First-principles data

| Compound | Case | Theory | Remark | Segregation energy from the same sort of site in bulk RuAl (negative if bound) at the most stable site [eV] |
|---|---|---|---|---|
| manganese incorporated on the aluminum sublattice at the Σ5 (310) symmetric tilt grain boundary about [001] in CsCl-type RuAl | areal solute density 1.18 atoms/nm² | r2SCAN | not checked against measurements; the functionals disagree on the sign | -0.17 |